We ran MACE-MPA-0 (machine-learned potential) on Ge-site Se in CdGeP2 chalcopyrite (substitution level 1/8) and found that its energy of substitution is 1.57 eV. We ran r2SCAN meta-GGA on Mg-site W in Mg2C3 (C2/m) (substitution level 1/16) and found that its energy of substitution is 3.18 eV. We ran DFT (PBEsol) on Sr-site Hf (site 1 of 2) in CuSr2Ba (R3m) (substitution level 1/14) and found that its energy of substitution is 1.46 eV. We ran r2SCAN meta-GGA on Pb-site Nb in pyrite-type PbO2 (substitution level 1/16) and found that its energy of substitution is -7.08 eV. When B-site Co in Tl3BS3 (P2_1/m) (substitution level 1/4) is calculated with r2SCAN+rVV10, the energy of substitution is 1.46 eV. When Si substituting for Sb (site 1 of 3) in Ga7P4Sb3 (Cm) (1 in 9) is calculated with r2SCAN meta-GGA, the energy of substitution is 0.29 eV. We ran r2SCAN+D3(BJ) on Sn-site Al (site 1 of 2) in Sn3ZrSe8 (P2/m) (substitution level 1/9) and found that its energy of substitution is -0.37 eV. We ran r2SCAN+SOC on vanadium-site Ti in W2VB2 (P4/mbm) (substitution level 1/6) and found that its energy of substitution is -0.07 eV.